Calculations on the Ti→Si substitution at the coincident-site-lattice interface of C54 TiSi$_{2}$(001) and TiN(111) with N termination (one antisite defect in every 1.38 nm², 7:19 surface cells coincident, 4.2° twist, TiN lattice strained by -3.1% and -3.6%, axes ordered from a (shortest) to c (longest)) with r²SCAN (remark: not checked against measurements; an idealized interface, with no sites tried inside the TiN; may depend strongly on the coverage; the fracture surfaces are metastable; the host has moments that may be an artifact; the conductor would break within itself first) yield a free-surface segregation energy of an antisite atom from a substitutional site in bulk TiSi$_{2}$ to the TiSi$_{2}$ fracture surface (negative if bound) of -4.07 eV.